crystal, space group, system, method, remark, result
Ni3Ru2Cu2Mo, Pmm2, -, DFT (r2SCAN), -, "DOS within ~0.4 eV of E_F 1.062 states/eV per atom; VRH shear modulus G 72.14 GPa; E_Hill 196.2 GPa; energy of mixing ΔE_mix (reference states: MoRu4Ni3 and MoCu4Ni3, both in space group Pmm2) 36.91 meV/atom; Poisson's ratio from the Hill-averaged bulk and shear moduli 0.360; polycrystalline P-wave velocity 5.694 km s⁻¹"
Ir6FeRu, P4/mmm, "osmium dopant on an iron site (OsFe), on 1 of 4 sublattice sites", DFT-PBEsol, -, DOS within ~0.4 eV of E_F 0.956 states/eV per atom; DOS spin polarization near E_F 2.42 %; net magnetic moment of the simulation cell (spin only) 1.829 μ_B; maximum spin magnetic moment on a single atom 2.517 μ_B
Mo5W7, Cmmm, -, r²SCAN+SOC, -, DOS within ~0.4 eV of E_F 0.496 states/eV per atom
Al4GaAg3Ba2, C222, -, DFT (r2SCAN), -, DOS within ~0.4 eV of E_F 0.531 states/eV per atom
TaSn2TiS8, -, "neutral vacancy on the sulfur sublattice (VS) (next to 2 Sn and 1 Ti) in a sheet, 36-site supercell", HISS+SOC, -, DOS within ~0.4 eV of E_F 0.088 states/eV per atom
β-Mn-type Al2Mo3C, -, -, DFT-PBEsol, -, DOS within ~0.4 eV of E_F 0.664 states/eV per atom
Ag4CuAl3, P2/m, "neutral Ag vacancy (next to 4 Ag, 4 Al and 4 Cu), 32-atom cell", OFR2, -, DOS within ~0.4 eV of E_F 0.270 states/eV per atom
PtSTe, C2/m, -, rVV10, -, DOS within ~0.4 eV of E_F 0.315 states/eV per atom
Cu3Fe4LuO12, Im-3, -, AM05, -, DOS within ~0.4 eV of E_F 0.581 states/eV per atom; maximum spin magnetic moment on a single atom 2.493 μ_B
PtCoRuV, Pmmm, -, DFT (r2SCAN), -, DOS within ~0.4 eV of E_F 0.729 states/eV per atom
Al3Fe2, I4/mmm, "neutral vacancy on the iron sublattice (VFe), 25-site supercell", SCAN+rVV10, -, DOS within ~0.4 eV of E_F 0.423 states/eV per atom; DOS spin polarization near E_F -40.15 %; net magnetic moment of the simulation cell (spin only) 5.564 μ_B; maximum spin magnetic moment on a single atom 1.483 μ_B
Al8YCa3, P3m1, "scandium dopant on a calcium site (ScCa) (next to 12 Al and 4 Ca), on 1 of 9 sublattice sites", EV93, -, DOS within ~0.4 eV of E_F 0.528 states/eV per atom
In6Al2N5P3, P1, "Ge substituting for Al (next to 1 N), 1 in 4", DFT-PBEsol, doubtful: it relaxed to a cell whose proportions differ from the given one's by over 8%, DOS within ~0.4 eV of E_F 0.098 states/eV per atom
AlGe13C2, Cm, near pair, hybrid DFT (HSE06), -, DOS within ~0.4 eV of E_F 0.104 states/eV per atom
hcp aluminum, -, "substitutional tin (SnAl), on 1 of 48 sublattice sites", DFT (r2SCAN), -, DOS within ~0.4 eV of E_F 0.410 states/eV per atom
B2 TiRu, Pm-3m, "Cd substituting for Ti, 1 in 16", r²SCAN+SOC, -, DOS within ~0.4 eV of E_F 0.269 states/eV per atom
RhCdF6, R-3, "neutral rhodium self-interstitial (Rh_i), 32-site supercell", DFT-PBEsol, -, DOS within ~0.4 eV of E_F 0.590 states/eV per atom; DOS spin polarization near E_F -15.18 %; net magnetic moment of the simulation cell (spin only) 0.952 μ_B; maximum spin magnetic moment on a single atom 0.399 μ_B
Ba3SbO6, R-3, -, hybrid DFT (HSE06), -, DOS within ~0.4 eV of E_F 0.557 states/eV per atom
InSrBa2, P4/mmm, "lanthanum dopant on a strontium site (LaSr), on 1 of 8 sublattice sites", DFT (r2SCAN), -, DOS within ~0.4 eV of E_F 1.127 states/eV per atom
Sn4GaMg3Sr2, P-4m2, "neutral boron interstitial defect (B_i), 30-site supercell", r²SCAN+SOC, -, DOS within ~0.4 eV of E_F 0.269 states/eV per atom
InLa5Te4, I4/m, "neutral indium self-interstitial (In_i), 30-site supercell", optB88-vdW, -, DOS within ~0.4 eV of E_F 0.517 states/eV per atom
Zn4Au3RhLa2, P-4m2, "neutral zinc on the gold site (ZnAu) (4-fold site), 30-site supercell", HISS, -, DOS within ~0.4 eV of E_F 0.456 states/eV per atom
AgSbSe3, C2/m, -, hybrid DFT (HSE06), -, DOS within ~0.4 eV of E_F 0.369 states/eV per atom
CdI2-type titanium ditelluride, -, "tin dopant on a tellurium site (SnTe), on 1 of 18 sublattice sites", r²SCAN+D3(BJ), -, DOS within ~0.4 eV of E_F 0.522 states/eV per atom
RhBa4As, P-1, -, optPBE-vdW, -, DOS within ~0.4 eV of E_F 0.705 states/eV per atom
Cu2Ti (100), Cmcm, 7.9 Å thick layer, DFT-PBEsol, -, DOS within ~0.4 eV of E_F 1.059 states/eV per atom
Y8IrSi15, P-6m2, -, DFT-PBEsol, -, DOS within ~0.4 eV of E_F 0.406 states/eV per atom
MoW4Nb3, P4/mmm, -, DFT (r2SCAN), -, DOS within ~0.4 eV of E_F 0.509 states/eV per atom
AlIn4As3Sb2, R3m, "selenium dopant on an antimony site (SeSb) (next to 4 In), on 1 of 8 sublattice sites", DFT-PBEsol, -, DOS within ~0.4 eV of E_F 0.128 states/eV per atom
Sn6Au5PtSb6, P1, two widely spaced dopants, DFT-PBEsol, doubtful, DOS within ~0.4 eV of E_F 0.494 states/eV per atom; energy of the pair relative to the two isolated defects 0.025 eV
NiPt2Co3Fe2, C2, "boron dopant on a nickel site (BNi), on 1 of 4 sublattice sites", EV93, -, DOS within ~0.4 eV of E_F 0.825 states/eV per atom; DOS spin polarization near E_F -55.73 %; net magnetic moment of the simulation cell (spin only) 47.3 μ_B; maximum spin magnetic moment on a single atom 2.873 μ_B
RhLaMgSi2, I-4m2, "zinc dopant on a silicon site (ZnSi), on 1 of 10 sublattice sites", DFT-PBEsol, -, DOS within ~0.4 eV of E_F 0.586 states/eV per atom